Calculated properties

- CH3CH2I/Ru(0001) precovered with dmbd at a density of 1.3 nm⁻², 1.59 nm² cell, dmbd: 2,3-dimethylbutadiene: rev-vdW-DF2 d(I_ads–Ru_surf), shortest 2.68 Å, longest C-H bond length in the adsorbate 1.11 Å, C–C bond length in the adsorbate 1.50 Å, r(C–I) within the adsorbate 2.30 Å
- bare anatase TiO2(001) after bromine-for-oxygen substitution (3.1 O nm⁻² replaced, Br:O exchange ratio 2:1), surface unit cell of 1.28 nm²: r²SCAN+rVV10 (remark: a rebuilt layer, which a real surface needn't reach; the starting surface has a lower form) shift of the vacuum level from the unmodified surface, relative to the potential deep in the slab 1.19 eV
- SiHCl2/RhSi(011) (MnP-type, b < a < c setting, Si-terminated) with 12.6 Si/nm² preadsorbed, 1.58 nm² surface supercell: rev-vdW-DF2 (remark: the search may have missed a lower arrangement of the layer) net Bader charge of the adsorbate -0.16 e, adsorption-induced work function change 0.09 eV, upper end of the adsorbate's harmonic vibrational spectrum 2154 cm^-1
- bare monoclinic HfO2(-111), gain peak (mostly the symmetric C-H stretch of CH3 bonded to Si; the higher in wavenumber of 2 such) in the infrared difference spectrum (after less before, reacting groups only, field normal to the surface, 20 cm-1 line width) of the step SiMe3Cl → SiMe3* + Cl*, 1.3 nm² cell: r²SCAN+rVV10 (remark: not checked against measurements; the product may have lower forms) infrared intensity per cell of a single line as high as the gain peak 1.8 km/mol
- the reaction AlCl* + H* → Al* + HCl* on Al/Cu-terminated θ-CuAl2(101): RPBE//rev-vdW-DF2 activation energy Ea (reference: reactants adsorbed separately) 1.77 eV
- monoclinic zirconium oxide, Cl on the O site next to Al on the Zr site, charge -1, spin 1/2, on the O site with 3 Zr at a mean 2.09 Å, about C1 symmetry, nucleus: Zr with 7 O at 2.05 to 2.31 Å, 5.65 Å from the atom with the most spin: DFT-HSE06 (remark: hardly checked against measurements for such a metal; much of the isotropic part may be the PAW potential's error; the isotropic part is numerically unsure by about 3 MHz; the orbital term is left out, and may be large; the isotropic part lacks core polarization) isotropic component of the ⁹¹Zr hyperfine tensor -6.38 MHz
- reaction Mo(N(CH3)2)4(NH2)* + H* → Mo(N(CH3)2)3(NH2)* + HN(CH3)2* on Mo/N-terminated β-Mo2N(001): optB88-vdW//rev-vdW-DF2 (remark: this method puts whole depositions too far uphill) energy change of the surface reaction, each species adsorbed on its own -1.02 eV
- polar Pca2₁ Hf0.5Zr0.5O2 containing Sc on 12.5% of cation sites together with compensating O-site vacancies on 3.12% of O sites, εxx = εyy = -2% referred to the polar phase's (111) plane, this phase's own lowest-energy orientation, one SQS realization, Hf14Zr14Sc4O62: r²SCAN+rVV10 (remark: the best-oriented polar phase is strongly distorted) cell volume per cation 32.82 Å³, half the trace of the in-plane stress tensor (tensile positive) -5.8 GPa
- zinc-blende ZnS (F-43m), N on S's site, net spin 1 μB at charge 0 and 0 μB at charge -1: DFT-HSE06 mass-weighted atomic displacement between the relaxed 0 and -1 charge states 6.61 amu^½ Å, max. atomic displacement, 0/-1 0.72 Å
- reaction Al(N(CH3)2)2Br* → Al(N(CH3)2)Br* + N(CH3)2* on Al-terminated D023-ZrAl3(110): optB88-vdW//rev-vdW-DF2 (remark: this method puts whole depositions too far uphill) energy change of the surface reaction, each species adsorbed on its own -0.29 eV
- the product complex of the gas-phase abstraction TaH3Cp2 + Cl → TaH2Cp2 + HCl, doublet: ωB97X-D3(BJ) distance between the Ta and H atoms whose bond is broken in the reaction 2.73 Å, Mayer bond order (MBO) of the Ta–H bond cleaved during the reaction 0.08, Cl–H separation for the bond created by the reaction 1.33 Å, Cl-H MBO (bond formed on reaction) 0.83
- Ir (Fm-3m), C-F pair (interstitial C and F off-centre on a vacant Ir site), 108-site supercell, 2.44 Å apart, sharing no host neighbours, C beside 5 Ir, F beside 3 Ir: DFT-r2SCAN V_rel(pair) − ΣV_rel(isolated defects) -1.1 Å³, greatest distance moved by a host atom 0.09 Å, net Bader charge of carbon -0.51 e, shortest C-Ir interatomic distance 2.00 Å, net Bader charge of fluorine -0.65 e, shortest F-Ir interatomic distance 2.22 Å
- the reaction SiHCl3* → SiHCl2* + Cl* on Si-terminated IrSi(011) (axes b < a < c) precovered with 7.6 Si per nm², 1.57 nm² cell: harmonic transition-state theory on optB88-vdW//rev-vdW-DF2 (remark: the same calculation in rev-vdW-DF2 missed its lab check on clean surfaces' barriers; the saddle is mainly another motion than the bond's breaking) log10(kf/s⁻¹) at 200 °C 7.9, log10(kf/s⁻¹) at 300 °C 8.7, log10(kf/s⁻¹) at 400 °C 9.2, reactive sticking coefficient at 300 °C (log10) -2.8
- a-Ga-Zn-O (cation ratio Ga:Zn = 1:2), O atom (of a hydroxyl; neighbours Zn at 2.00 Å (which has 4 O), Zn at 2.05 Å (4 O), Zn at 2.34 Å (5 O); H at 0.981 Å; 0.98 Å from the defect) at interstitial H (charge +1; as a hydroxyl; nearest metals Zn at 2.3 Å, Zn at 2.4 Å, Ga at 2.6 Å, Zn at 2.7 Å and Zn at 3.1 Å): LAK ΔSCF on r²SCAN geometries (remark: a learned potential made the glass; includes a lasting rearrangement of the glass; without the cell's charged background, about 0.2 eV higher per unit of positive charge) core-electron binding energy shift ΔCEBE of O 1s from the O mean in the defect-free film 1.30 eV
- P21/c ZrO2 with 6.25% of the cations replaced by Nd, charge-balanced by O vacancies at 1.56% site concentration, εxx = εyy = +2% referred to the polar phase's (111) plane, this phase's own lowest-energy orientation, one SQS realization, Zr30Nd2O63: DFT (LDA) (remark: not checked against measurements) mean static dielectric constant at fixed strain 21.1, static εzz at fixed strain, z along the film normal, the long axis at about 55° and the twofold axis at about 55° to z, and z within the obtuse angle 21.3, one third of the trace of the optical dielectric tensor 5.41, smallest eigenvalue of the static εr tensor at zero strain change 18.4, intermediate principal value of the clamped static dielectric tensor 21.7, greatest principal value of the static relative permittivity tensor at zero strain change 23.3
- interstitial H in amorphous In2O3, 180-atom sample no. 7: r²SCAN + transition-state theory (remark: a learned potential made the glass; not checked against measurements) proton-to-deuteron diffusion coefficient ratio at 100 °C 3.7